Formula  Symmetry  System  Functional  Result
AgIrS<sub>2</sub>  P-3m1  -  TM  hole mass (harmonic mean over directions) 0.375 m_e
PbGe<sub>3</sub>O<sub>8</sub>  C2/m  -0.8% uniaxial strain along [010]  GGA-PBEsol  hole mass (harmonic mean over directions) 1.530 m_e; energy relative to the unstrained cell 0.713 meV/atom; uniaxial stress, positive in tension -2.588 GPa